First-principles data

## MgAu4Sn (space group F-43m)
SevenNet-0 (machine-learned potential) results
enthalpy of formation: -0.19 eV atom⁻¹

## trigonal AlAsGa₂P₂ (space group P3m1, #156), -3.6% isotropic strain within the (0001) plane
HSE06@PBE results
calculated direct gap Eg,dir: 2.221 eV

## PdZn3 (space group P-6m2)
CHGNet 0.3.0 (machine-learned potential) results
remark: doubtful: it relaxed to a cell whose proportions differ from the given one's by over 8%
bulk modulus K: 80 GPa

## cubic GaLi₂Rh (space group F4̄3m, #216), +3% isotropic strain within the (001) plane
PBEsol results
remark: doubtful
elastic strain energy: 7.490 meV atom⁻¹

## rhombohedral AuCl₆Cu₅ (space group R3, #146)
PET-OMat-S (machine-learned potential) results
remark: without LO-TO splitting
maximum zone-center phonon frequency (no LO-TO splitting): 267 1/cm

## tetragonal Cu₃Ni (space group I4/mmm, #139), -1% uniaxial strain parallel to [100]
PBEsol results
mean atomic volume: 11.0 Å³ per atom

## orthorhombic Al₃AsP₂ (space group Pmm2, #25), [001], [100] shear strain component = +1.2%
GFN1-xTB (tight binding) results
remark: without LO-TO splitting
maximum zone-center phonon frequency (no LO-TO splitting): 417 1/cm

## orthorhombic Si₄TiW₂Zr (space group Pmm2, #25)
LAK results
remark: doubtful: it includes the strain energy of another functional's geometry
enthalpy of formation: -0.12 eV atom⁻¹